Simulation summary

formula	symmetry	method	result
CaNi6Al12	#166	r2SCAN	colour CIELAB (L*) 82; colour CIELAB (a*) -1; colour CIELAB (b*) 3; colour CIELAB (C*) 3
Ta3Mn2Ru	#123	r2SCAN	bulk modulus 263 GPa
Ba5PbS6	#12	r2SCAN+rVV10	distance to the next valence band 0.16 eV
ordered Sr0.5Ca0.5Pd2Sn	#187	r2SCAN	formation energy -0.74 eV per atom
MgZnGa	#187	r2SCAN	interband ε2 (0.5 eV) 7.0; interband ε2 (0.75 eV) 11; interband ε2 (1 eV) 12; interband ε2 (1.25 eV) 8.3; interband ε2 (1.5 eV) 12; interband ε2 (2 eV) 58
Ti3Si	#59	r2SCAN	colour CIELAB (L*) 79; colour CIELAB (a*) -1; colour CIELAB (b*) 3; colour CIELAB (C*) 4
MnFe(PO4)2	P21/m	r2SCAN+U	elastic constant (C46) 12.0 GPa
Rb2V3F8	C2/m	r2SCAN+U	effective density of valence states at 300 K 2e+21 per cm³; distance to the next valence band of its spin 0.00 eV; distance to the valence top of the other spin 0.08 eV
Co2Ga3	#164	r2SCAN	volume 13.5 Å³ per atom
V3InSb5	#191	r2SCAN+rVV10	permittivity at 633 nm (ε1) 3.3; permittivity at 633 nm (ε2) 19
SrFeCr2O8	C2/m	r2SCAN+U	volume 14.6 Å³ per atom
Pr3RuCl3	Pnma	r2SCAN+rVV10	mean Bader basin volume (Pr) 22.7 Å³; mean Bader basin volume (Ru) 28.2 Å³; mean Bader basin volume (Cl) 27.1 Å³